Computed values

DSH run on InAl3AsSb3 (Pmm2) finished: calculated bandgap energy = 1.2 eV
EV93 run on CoPt2Cu2Al (Fmm2) finished: calculated bandgap energy = 0.0 eV
N12-SX run on C1 N2 O1 Se2 (#19) finished: calculated bandgap energy = 1.8 eV
DFT (r2SCAN) run on CdPbCl6 (R-3) finished: calculated bandgap energy = 1.3 eV
MS2 run on Ag2 As1 Cs4 P1 (#38) finished: calculated bandgap energy = 1.2 eV
AM05 run on Ba1 H1 Se2 V1 (#123) (remark: not the ground state) finished: calculated bandgap energy = 0.0 eV
sX-LDA run on Sc2InS (P63/mmc) finished: calculated bandgap energy = 0.0 eV
PBEsol+SOC run on HfTa2SiC4 (P3m1) finished: calculated bandgap energy = 0.0 eV